Simulation summary

AuZn4Ga (P4/mmm); PBEsol; density of states within about 0.4 eV of the Fermi level: 0.228 states/eV per atom
NaTl3Br4 (Cmmm), neutral vacancy on the Tl sublattice (V_Tl) (site 2 of 2), pure-element reservoirs, 32-atom supercell; r2SCAN; formation energy: 2.04 eV
Sr4O3F2 (C2/m), (010) surface, 5.4 Å film; r2SCAN; electron affinity: 1.34 eV
La2Ag3GaAl4 (P-4m2), Pb incorporated on the Ga sublattice (Pb_Ga), site fraction 1/4; HSE06; substitution energy: 0.53 eV
ordered Zr0.75Ti0.25NH (I4mm); MS0; onset of strong absorption (10 per μm): 2.493 eV; reflectance at 589 nm: 30.65 %; refractive index at 589 nm: 3.461; extinction coefficient at 589 nm: 0.254; refractive index at 193 nm: 2.524; extinction coefficient at 193 nm: 1.787
RbLiCdS2 (C2/m); HISS; computed smallest direct gap: 3.371 eV; hole mass (harmonic mean over directions): 0.879 m_e
NaLaHf2O6 (Imm2), Nb incorporated on the Hf sublattice (Nb_Hf), site fraction 1/8; HSE06; computed widest gap near the Fermi level: 3.277 eV; computed gap between filled and empty levels: 1.555 eV; net spin moment of the cell: 1 μB; largest spin moment on one atom: 0.705 μB
Mg5RhCu4 (P4/mmm), neutral Mg-on-Cu antisite (Mg_Cu) (14-fold site), 40-atom supercell; PBEsol; density of states within about 0.4 eV of the Fermi level: 0.315 states/eV per atom
Ca2RuZn3 (R-3m), Li incorporated on the Ca sublattice (Li_Ca), site fraction 1/8; PBEsol+U; density of states within about 0.4 eV of the Fermi level: 0.447 states/eV per atom
HgZn3SSe3 (Cm), (010) surface, 10.0 Å film; PBEsol; ionization potential: 5.61 eV
Ni3Sb (Pm-3n), neutral O in an interstitial position (O_i), 32-atom supercell; PBEsol (remark: doubtful: the average over energy may be far from the value at the Fermi level itself, and can even change the other way); density of states within about 0.4 eV of the Fermi level: 0.953 states/eV per atom
Fe3Pt4Ni2 (C2/m), (001) surface, 7.6 Å film; PBEsol+DMFT; largest lasting moment of a d shell in the paramagnet: 2.963 μB; largest instantaneous moment of a d shell: 3.066 μB
B1 NpS; r2SCAN; volume: 22.0 Å³/atom
NbWCo4 (P-3m1), Ti incorporated on the Nb sublattice (Ti_Nb), site fraction 1/6; r²SCAN+SOC (remark: doubtful: it includes the strain energy of another functional's geometry); substitution energy: -0.32 eV
Mg3In2SnO8 (Cm), neutral Li in an interstitial position (Li_i), 28-atom supercell; r²SCAN+D3(BJ)-ATM; computed widest gap near the Fermi level: 1.975 eV; computed gap between filled and empty levels: 0.000 eV
Hf6PdGa2 (P-62m); HSE06; density of states within about 0.2 eV of the Fermi level: 0.574 states/eV per atom